Simulation summary

Crystal; Symmetry; Method; Result
CrHfSi; P-62m; r2SCAN; "interband imaginary permittivity ε″ at 3 eV 16; interband imaginary permittivity ε″ at 5 eV 9.8"
Au4In3Sn3; P3m1; r2SCAN; "interband imaginary permittivity ε″ at 3 eV 9.2; interband imaginary permittivity ε″ at 5 eV 4.1"
Al5Fe2Ta; I4/mmm; r2SCAN; "interband imaginary permittivity ε″ at 3 eV 16; interband imaginary permittivity ε″ at 5 eV 13"
Ga2In3Sn3; P-1; r2SCAN; "interband imaginary permittivity ε″ at 0.5 eV 137; interband imaginary permittivity ε″ at 0.75 eV 112; interband imaginary permittivity ε″ at 1 eV 88; interband imaginary permittivity ε″ at 1.25 eV 65; interband imaginary permittivity ε″ at 1.5 eV 49; interband imaginary permittivity ε″ at 2 eV 28"
Cu2IrNi2Zn2; C2/m; r2SCAN; "interband imaginary permittivity ε″ at 3 eV 12; interband imaginary permittivity ε″ at 5 eV 7.0"
B2Ni5Sc; Immm; r2SCAN; "interband imaginary permittivity ε″ at 3 eV 12; interband imaginary permittivity ε″ at 5 eV 6.5"
AuBa2Ga3; Fmmm; r2SCAN; "interband imaginary permittivity ε″ at 0.5 eV 27; interband imaginary permittivity ε″ at 0.75 eV 30; interband imaginary permittivity ε″ at 1 eV 26; interband imaginary permittivity ε″ at 1.25 eV 24; interband imaginary permittivity ε″ at 1.5 eV 20; interband imaginary permittivity ε″ at 2 eV 9.6"
AlOZr3; Cmcm; r2SCAN; "interband imaginary permittivity ε″ at 0.5 eV 44; interband imaginary permittivity ε″ at 0.75 eV 38; interband imaginary permittivity ε″ at 1 eV 26; interband imaginary permittivity ε″ at 1.25 eV 21; interband imaginary permittivity ε″ at 1.5 eV 18; interband imaginary permittivity ε″ at 2 eV 19"
Al2Mo; Cmcm; r2SCAN; "interband imaginary permittivity ε″ at 3 eV 16; interband imaginary permittivity ε″ at 5 eV 13"
ScW2Al4; I4/mmm; r2SCAN; "interband imaginary permittivity ε″ at 0.5 eV 51; interband imaginary permittivity ε″ at 0.75 eV 42; interband imaginary permittivity ε″ at 1 eV 27; interband imaginary permittivity ε″ at 1.25 eV 23; interband imaginary permittivity ε″ at 1.5 eV 20; interband imaginary permittivity ε″ at 2 eV 18"
As4Cu3PtSr2; P-4m2; r2SCAN; "interband imaginary permittivity ε″ at 0.5 eV 68; interband imaginary permittivity ε″ at 0.75 eV 48; interband imaginary permittivity ε″ at 1 eV 30; interband imaginary permittivity ε″ at 1.25 eV 11; interband imaginary permittivity ε″ at 1.5 eV 6.0; interband imaginary permittivity ε″ at 2 eV 5.9"
ordered Ba0.5Sr0.5Pt; Amm2; r2SCAN; "interband imaginary permittivity ε″ at 0.5 eV 29; interband imaginary permittivity ε″ at 0.75 eV 18; interband imaginary permittivity ε″ at 1 eV 16; interband imaginary permittivity ε″ at 1.25 eV 18; interband imaginary permittivity ε″ at 1.5 eV 17; interband imaginary permittivity ε″ at 2 eV 12"
Ca3Ge3Rh; Cmcm; r2SCAN; "interband imaginary permittivity ε″ at 3 eV 8.7; interband imaginary permittivity ε″ at 5 eV 6.7"
La2PdTe; Cmcm; r²SCAN+rVV10; "interband imaginary permittivity ε″ at 3 eV 7.3; interband imaginary permittivity ε″ at 5 eV 8.8"
Mo3NRu2; P4_132; r2SCAN; "interband imaginary permittivity ε″ at 3 eV 27; interband imaginary permittivity ε″ at 5 eV 12"
In3O6Sn; R-3; r2SCAN; "interband imaginary permittivity ε″ at 0.5 eV 0.08; interband imaginary permittivity ε″ at 0.75 eV 0.04; interband imaginary permittivity ε″ at 1 eV 0.06; interband imaginary permittivity ε″ at 1.25 eV 0.10; interband imaginary permittivity ε″ at 1.5 eV 0.13; interband imaginary permittivity ε″ at 2 eV 0.11"